DFT results

| Formula | Symmetry | System | Method | Remark | Result |
|---|---|---|---|---|---|
| clean Mo(110) | - | reaction MoO2Br2 → MoO2Br* + Br* at a full inhibitor layer of acetic acid (bound by AcOH → C2H3O* + O* + ½ H2; 3.9 per nm²), 1.54 nm² cell | rev-vdW-DF2//r²SCAN+rVV10 | not checked against measurements; an unconfirmed saddle | apparent barrier (transition state vs. separated reactants) -1.57 eV; transition-state energy relative to the adsorbed state 0.15 eV |
| Si dangling bond (backed by three N) with added Br near the interface of SiO2 on Si3N4 | - | 2.0 Å into the amorphous Si3N4 from interface 1 | HSE06 hybrid DFT | one site in one model | M_tot (spin) for charge state 0 0.00 μ_B; shortest bond length of the Br atom, to Si, charge state 0 2.204 Å; IAO partial charge on Br (charge state 0) -0.19 e |
| ZrO2 with the monoclinic P21/c structure, Zn acceptors on 6.25% of the cation sublattice, O-site vacancies (3.12%) providing charge compensation | - | stress-free, one quasi-random Zr30Zn2O62 cell | HSE06 on r²SCAN+rVV10 geometries | not checked against measurements | relative energy with respect to the ferroelectric Pca2_1 phase -63.8 meV per formula unit |
| Si-I | - | N-C pair (N_{i}–C_{Si}), charge -1, Cs symmetry, atom: the defect's N, with 2 Si as neighbours | r2SCAN meta-GGA | - | on-site force constant along the stiffest axis (all other atoms fixed) 67.1 eV/Å²; on-site force constant along the intermediate principal axis (all other atoms fixed) 5.61 eV/Å²; on-site force constant along the softest direction (all other atoms fixed) 0.82 eV/Å² |
| AlPt | P2_13 | Pt_Al–V_Al defect complex | RPBE + transition-state theory with r²SCAN vibrations | the same calculation in r2SCAN missed its lab check on diffusion in compounds | log10(D_defect / cm² s⁻¹) at 300 °C -11.7 |
| monoclinic HfO2 | - | Na substitutional on Hf (NaHf), net spin 3 μB at charge +2 and 2 μB at charge +1 | HISS | the spin is unsure; the same atoms are lower as another defect | total mass-weighted distortion ΔQ (+2/+1) 3.57 amu^½ Å; largest atom displacement on changing charge state, +2/+1 0.18 Å |
| low-density a-InGaZnO4 model with ρ = 5.53 g·cm⁻³ | - | Ga atom (bonded to 4 O; 2.80 Å from the defect) at interstitial H (charge +1; as a hydroxyl; nearest metals In at 2.6 Å, In at 2.6 Å, Ga at 2.8 Å, Zn at 3.1 Å and In at 3.1 Å) | LAK on r²SCAN geometries | such values missed their lab check; a learned potential made the glass; includes a lasting rearrangement of the glass | C_Q (e²qQ/h) of ⁷¹Ga -20.0 MHz |
| H-covered 2×2 GaN(0001) with adsorbed N adatoms | - | reaction Mg(C5H5)2(g) + H* → MgC5H5* + C5H6(g) (exchange with a surface group; the molecule's C atom bonds to the surface group's H atom, and the rest of the molecule stays on the surface) at a surface N adatom, 1.05 nm² cell | ωB97M-V//r²SCAN+rVV10 | not checked against measurements | reactant adsorption energy (negative if bound) -1.20 eV; E_rxn (separated products vs. separated reactants) 0.62 eV; E(adsorbed products) − E(separated reactants), before desorption -0.05 eV; desorption energy of the gaseous product 0.67 eV |